Computed values

Calculations on AlGa<sub>2</sub>N<sub>2</sub>As (space group P3m1, No. 156) (on the lattice of Ga2AlN2P) with MS-PBEl yield a density of states within about 0.4 eV of the Fermi level of 0.111 states/eV per atom.

Calculations on NiTaSi<sub>4</sub> (space group R-3m, No. 166) with DFT-r2SCAN yield a bulk modulus of 163 GPa.

Calculations on TiHfGe<sub>2</sub>Si<sub>2</sub> (space group C2, No. 5) with DFT-PBEsol yield a longitudinal speed of sound in a polycrystal of 5.950 km/s, a transverse speed of sound in a polycrystal of 3.611 km/s and an elastic Debye temperature of 475.5 K.

With DFT-PBEsol, we obtain for MgLi<sub>2</sub>SiSe<sub>4</sub> (space group I-4, No. 82) (remark: without LO-TO splitting) a top optical phonon of 411 cm⁻¹.